| Compound | Symmetry | Case | Theory | Remark | Result |
|---|---|---|---|---|---|
| extra Ru atom in porous organosilicate dielectric (SiCOH) with 2 CH3 : 3 Si | - | for q = 0, averaged over cells with only the lowest-energy site of each counted | r2SCAN meta-GGA | the glass is a bond-switching model | Bader charge on the Ru atom 0.05 e; total magnetic moment 0 μB |
| Ru on Nb's site in amorphous NbN | - | mean over sites | r2SCAN meta-GGA | a learned potential made the glass | Bader charge on the Ru atom 0.20 e; V_Bader(Ru) 15.8 Å3; atomic magnetic moment of Ru 0.0 μB; first-neighbour distance of the Ru atom 2.04 Å |
| pristine RuAl(110) | - | surface Ru atom (bonded to H, 6 Al and 4 Ru, and to Si of the adsorbate; 0.1 Å above the adsorbate-free surface's top heavy atom) beside reacted SiH2 (split into SiH (on Ru) and H (on Ru)), adsorbed at a surface density of 1.00 × 10¹⁴ per cm² | r2SCAN on r2SCAN+rVV10 geometries | other products may be lower | Bader charge on Ru in the ground state -1.81 e; Bader charge on core-ionised Ru, counting the hole's positive charge -1.68 e |
| clean Ru(0001) | - | surface Ru atom (bonded to 9 Ru, and to O of the adsorbate; level with the adsorbate-free surface's top heavy atom) beside intact adsorbed tBuCOOH, adsorbed at a surface density of 0.99 × 10¹⁴ per cm² | r2SCAN on r2SCAN+rVV10 geometries | - | Bader charge on Ru in the ground state 0.14 e; Bader charge on core-ionised Ru, counting the hole's positive charge -0.14 e |
| Ru atom inserted into amorphous TiB2 | - | initially placed in the largest voids and relaxed, averaged over sites | r2SCAN meta-GGA | a learned potential made the glass | Bader effective charge of Ru at its stable site, positive for electron loss -0.23 e; Bader volume of Ru at its equilibrium site 15.3 Å3; magnetic moment of Ru at rest 0.0 μB; separation of the ruthenium atom from its closest neighbor in the relaxed state 2.11 Å |
| Nb4N3 | I4/mmm, no. 139 | interstitial Ru diffusion | r2SCAN meta-GGA | - | net atomic charge of Ru from Bader analysis, lowest-energy state -1.23 e; μ(Ru) in the lowest-energy state 0.0 μB; defect-induced volume change upon relaxation, lowest-energy state 16.0 Å3; shortest Ru-Nb distance in the lowest-energy state 2.30 Å |
| single Ru atom inserted into an amorphous SiCN:H network with 39 at.% H | - | 0 charge state, average over supercells | r2SCAN meta-GGA | the glass is a bond-switching model; an electronic state is unsure; a saddle is unconfirmed | Bader charge of Ru at the highest-energy point of the migration path -0.01 e; net spin moment at the migration saddle point 0 μB; Ru nearest-neighbor distance at the top of the migration barrier 1.56 Å; transition-state strain energy of the glass matrix for migration 6.51 eV |
| TiTaN2 | I41/amd, no. 141 | Ru incorporated on the Ti sublattice (RuTi), atomically ordered alloy | r2SCAN meta-GGA | - | Bader charge on Ru 0.13 e; Ru magnetic moment 0.0 μB; relaxation volume 5.7 Å3; shortest Ru-N interatomic distance 1.93 Å; shortest Ru-Ti interatomic distance 2.50 Å |
| W2C (tungsten hemicarbide) | P-31m, no. 162 | Ru incorporated on the W sublattice (RuW) | r2SCAN meta-GGA | - | Bader charge on Ru 0.07 e; Ru magnetic moment 0.0 μB; relaxation volume -0.9 Å3; shortest Ru-C interatomic distance 2.04 Å |
| CuAl2 (copper dialuminide) | I4/mcm, no. 140 | vacancy-mediated Ru diffusion, substituting for Al, as a complex with a vacant Al site | r2SCAN meta-GGA | - | q_Bader(Ru) at the transition state -3.22 e; local magnetic moment on Ru in the transition state 0.0 μB; saddle-point relaxation volume 2.0 Å3; d_min(Ru-Cu) at the TS 2.45 Å; d_min(Ru-Al) at the TS 2.46 Å |
| additional Ru atom in organosilicate glass (SiCOH) with a 25% fraction of CH2 bridging groups | - | for q = 0, averaged over cells with only the lowest-energy site of each counted | r2SCAN meta-GGA | the glass is a bond-switching model | Bader charge on the Ru atom 0.06 e; total magnetic moment 1.3 μB |
| an extra Ru atom in amorphous Ru46W28N26 | - | relaxed from the largest voids, mean over sites | r2SCAN meta-GGA | a learned potential made the glass | net Bader charge on Ru at the saddle point of the lowest-barrier jump 0.30 e; Bader atomic volume of Ru at the saddle point of the lowest-barrier jump 15.2 Å3; magnetic moment of Ru at the saddle point of the jump with the lowest migration barrier 0.0 μB; Ru nearest-neighbor distance in the transition state of the easiest hop 1.98 Å |
| one Ru atom on a free-standing 1H-MoS2 monolayer with a top-bottom S vacancy pair at the closest possible separation | - | at the relaxed adatom position | r2SCAN+rVV10 | - | Bader charge on the Ru atom 0.12 e; atomic moment of ruthenium by Hirshfeld analysis 1.86 μB; total magnetic moment 2 μB; nearest-neighbour Ru–Mo distance 2.58 Å |
| one ruthenium atom on free-standing graphene with a six-atom hole (one ring) whose 6 rim atoms are replaced by oxygen | - | at the relaxed adatom position | r2SCAN+rVV10 | - | Bader charge on the Ru atom 0.80 e; atomic moment of ruthenium by Hirshfeld analysis 1.03 μB; total magnetic moment 2 μB; nearest-neighbour Ru–C distance 1.90 Å; nearest-neighbour Ru–O distance 1.92 Å |
| Pt (platinum) | Fm-3m, no. 225 | (111) cleavage with Ru replacing Pt atoms at the fracture plane, Ru in the uncleaved crystal, Ru areal density 3.72 nm⁻², i.e. 1 per 4 primitive 2D cells, uncharged cell, interlayer spacing 2.27 Å at the cut | r2SCAN meta-GGA | a lower, probably false magnetic state was set aside | Bader charge on Ru 0.49 e; shortest Ru-Pt interatomic distance 2.737 Å; out-of-plane expansion at the sheet -0.05 Å |
| Mo2N (dimolybdenum nitride) | I41/amd, no. 141 | interstitial Ru diffusion | r2SCAN meta-GGA | - | net atomic charge of Ru from Bader analysis, lowest-energy state -0.62 e; μ(Ru) in the lowest-energy state 0.0 μB; defect-induced volume change upon relaxation, lowest-energy state 19.3 Å3; shortest Ru-Mo distance in the lowest-energy state 2.32 Å; shortest Ru-N distance in the lowest-energy state 2.43 Å |
| an extra Ru atom in amorphous SiO2 with one OH group to six Si | - | charge +1, mean over cells' lowest sites | r2SCAN meta-GGA | the glass is a bond-switching model | Bader charge on the Ru atom 1.11 e; total magnetic moment 2.3 μB |
| an extra Ru atom in amorphous La2O3 | - | charge 0, mean over cells' lowest sites | r2SCAN meta-GGA | a learned potential made the glass | Bader charge on the Ru atom 0.05 e; total magnetic moment 1.3 μB |
| MoP | P-6m2 | interstitial Ru | r2SCAN meta-GGA | - | Bader charge on Ru -0.72 e; Ru magnetic moment 0.0 μB; relaxation volume 21.1 Å3; shortest Ru-P interatomic distance 2.13 Å; shortest Ru-Mo interatomic distance 2.61 Å |
| RhAl (rhodium aluminide) | Pm-3m, no. 221 | Ru substituting for Al at the (110) antiphase boundary, R = 1/2[1-11], after in-plane sliding away from the ideal structure | r2SCAN meta-GGA | - | Bader charge on Ru at the site closest to the fault plane -0.19 e; nearest-neighbor distance of Ru on the site nearest the fault plane 2.535 Å; Q_Bader(Ru), far from the fault 0.12 e; shortest interatomic distance to Ru at a site far from the fault 2.629 Å; V_rel (far from the fault) 4.5 Å3 |